PET-OMat-S (machine-learned potential) run on NbW2SiGe5 (space group Cm, #8) finished: volume per atom = 15.5 Å³/atom
PET-OMAD-S (machine-learned potential) run on GePbCSn (space group P3m1, #156), (11-20)-oriented surface, 6.1 Å film finished: surface energy σ = 0.02 J m-2